DFT results

Compound; Case; Theory; Remark; Result
bare Cu(111); "Si atom (bonded to 3 H and N, and to 3 Cu of the surface; one of 2 alike) of intact adsorbed trisilylamine, coverage 1.14 per nm²"; RPBE ΔSCF on r²SCAN+rVV10 geometries; not checked against measurements; vacuum-referenced Si 2p3/2 BE shift (adsorbate-free substrate's work function added) from the gas-phase SiH3(NSi2H6) value for Si with bonds to 3 H and N -1.66 eV
cubic GaP; C interstitial; DD-RSH-CAM; "a lower state may be missing; this method missed its lab check"; "donor level (+1/0) above E_v 1.03 eV; donor ionization energy (+1/0) 1.28 eV; acceptor ionization energy (0/-1) 1.59 eV; acceptor level (0/-1) below E_c 0.72 eV; double acceptor level (-1/-2) above E_v 1.94 eV; double acceptor level (-1/-2) below E_c 0.37 eV"